| crystal | space group | case | functional | remark | γ_surf [J/m^2] |
|---|---|---|---|---|---|
| Ag₂Au | P3̄m1, #164 | (0001) surface, 21.7 Å film | EAM (force field) | - | 0.78 |
| CrLiPBr | P3m1, #156 | (112̄0) surface, 3.5 Å film | DFT (PBE) | doubtful: it includes the strain energy of another functional's geometry | 0.43 |